Crystal & Theory & Work of separation W$_{sep}$ [J m⁻²] & Shortest interatomic distance across the interface [Å] & Interfacial dipole shift [eV] \\
\hline
P6$_3$/mmc CuScO$_2$ (11$\bar{2}$0) covered by P$\bar{3}$1m BaSb$_2$O$_6$ (10$\bar{1}$2) & r2SCAN+rVV10 & 1.42 & 1.97 & 0.45 \\